First-principles data

We ran r2SCAN+rVV10 on a full inhibitor layer of pivalic acid (bound by tBuCOOH → C5H9O2* + ½ H2) on clean TiN(100) (1.78 nm² supercell, coverage of 3.9 molecules/nm²) (remark: its electronic state is in doubt) and found that its average O-Ti distance in the surface bonds is 2.08 Å, its mean qB of the largest adsorbed fragment of each molecule is -0.71 e and its difference in cell dipole moment, inhibited minus uninhibited surface (positive if its positive end points outward) is -0.34 e Å.